Formula; Space group; System; Functional; Remark; Surface energy per unit area [J m-2]
K3TaNb2O6(BO3)2; Cm; (001) face; DFT-r2SCAN; -; 0.7
BaCuAg; P-6m2; (11-22) face; DFT-r2SCAN; -; 0.6
ZrNb6; R-3; (10-10) face; DFT-r2SCAN; -; 2.0
Pb2NiTeO6; C2/m; (001) face; DFT-r2SCAN; perhaps lowered by a distortion; 1.1
Hf4IrPt3Sn4; P-43m; (100) face; DFT-r2SCAN; -; 1.8
NaC6; Pmmm; (001) face; DFT-r2SCAN; -; 0.1
NiZnAl4; R-3m; (11-26) surface, no spin; DFT-PBEsol; perhaps lowered by a distortion; 1.2
ZnBe31O32; P3m1; (10-10) face; DFT-r2SCAN; -; 1.4